First-principles data

When tetragonal ordered Hf<sub>0.4</sub>Zr<sub>0.2</sub>Ti<sub>0.4</sub>N (I4/mmm) (-0.75% biaxial strain parallel to (001)) is calculated with PBEsol, the lattice parameter along the a axis is 3.098 Å, the c is 22.13 Å, the mass per unit volume is 9.601 g cm⁻³, the average distance from each atom to its closest neighbor is 2.170 Å, the shortest N–X distance (X in the first shell) is 2.139 Å and the longest N bond length in the first coordination shell is 2.310 Å.

When fcc cobalt monohydride is calculated with r2SCAN, the Debye temperature Θ<sub>D</sub> from the average sound velocity is 704.8 K.

We ran r2SCAN on orthorhombic CoAgSi<sub>2</sub> (Pmn2<sub>1</sub>) and found that its average DOS within approximately ±0.2 eV of the Fermi level is 0.403 states/eV per atom.

When orthorhombic TaTi<sub>3</sub>Si<sub>3</sub>Ge (Pmm2) (-2.4% biaxial strain parallel to (001)) is calculated with MACE-MPA-0 (machine-learned potential), the strain energy is 8.699 meV per atom and the average in-plane stress (σ<sub>xx</sub> + σ<sub>yy</sub>)/2 (tensile > 0) is -4.094 GPa.

When trigonal ordered In<sub>0.5</sub>Ga<sub>0.5</sub>P<sub>0.5</sub>Sb<sub>0.5</sub> (P3m1) (+2.4% biaxial strain parallel to (0001)) is calculated with PBE (remark: without LO-TO splitting), the highest optical phonon frequency at Γ is 306 cm-1.

When orthorhombic TiVO<sub>4</sub> (Pmc2<sub>1</sub>) is calculated with optB86b-vdW, the average DOS within approximately ±0.4 eV of the Fermi level is 0.250 states/eV per atom, the DOS spin polarization near E<sub>F</sub> is 64.46 % and the highest spin moment of any atom is 0.962 μB.

When Ca3PbS (Pm-3m) (at 1 GPa) is calculated with PBEsol (remark: doubtful: differences from other cells or methods may come from unequal k-meshes, smearings or other settings), the longitudinal sound speed in the polycrystalline material is 4.511 km/s, the speed of sound (shear waves, polycrystal) is 2.700 km/s and the Debye temperature Θ<sub>D</sub> from the average sound velocity is 290.8 K.

We ran WC on trigonal ordered K<sub>0.5</sub>Li<sub>0.5</sub>Te<sub>0.25</sub>Se<sub>0.75</sub> (P3m1) (at 0.5 gigapascals) and found that its cell volume per atom is 27.4 Å^3/atom.

We ran MACE-MPA-0 (machine-learned potential) on orthorhombic B<sub>3</sub>PAsSb (Imm2) and found that its Debye temperature Θ<sub>D</sub> from the average sound velocity is 486.6 K.

When orthorhombic InGa<sub>2</sub>N<sub>3</sub> (Imm2) is calculated with MACE-MPA-0+D3(BJ) (machine-learned potential) (remark: without LO-TO splitting), the highest optical phonon frequency at Γ is 659 cm-1.

When tetragonal PbAl<sub>2</sub>ZrO<sub>6</sub> (P4/mmm) is calculated with HSE06@PBE, the calculated band-gap energy is 3.22 eV.

We ran PET-OMAD-S (machine-learned potential) on trigonal Ca<sub>2</sub>TiNbSe<sub>6</sub> (P-3m1) and found that its lowest zone-center optical phonon frequency (negative if imaginary) is -83.29 cm-1.